{"formula": "gaseous Ni(CO)2(NH3)", "case": "name: amminedicarbonylnickel", "xc": "G0W0@ωB97X-D3(BJ)//ωB97X-D3(BJ)", "remark": "not checked against measurements", "E_B of occupied level 7 (numbered from the HOMO, degenerate levels grouped) [eV]": 14.0, "E_B of occupied level 8 (numbered from the HOMO, degenerate levels grouped) [eV]": 15.0, "E_B of occupied level 9 (numbered from the HOMO, degenerate levels grouped) [eV]": 18.1, "E_B of occupied level 10 (numbered from the HOMO, degenerate levels grouped) [eV]": 18.2, "E_B of occupied level 11 (numbered from the HOMO, degenerate levels grouped) [eV]": 29.2, "E_B of occupied level 12 (numbered from the HOMO, degenerate levels grouped) [eV]": 33.8}
{"formula": "hydroxylated anatase TiO2(001) slab with 4.7 terminally bound OH per nm² of surface", "case": "Br atom (in Br3Ti; bonded to Ti; one of 2 alike) of the adsorbed product of the step O-H* + TiBr4 → O-TiBr3* + HBr, coverage 0.78 per nm²", "xc": "HSE06 ΔSCF on r²SCAN+rVV10 geometries", "remark": "not checked against measurements; the real surface's full reconstruction is left out; the product may have lower forms", "chemical shift ΔE_b of the bromine 3d5/2 binding energy relative to bromine bonded to titanium in TiBr4 vapour [eV]": -2.03}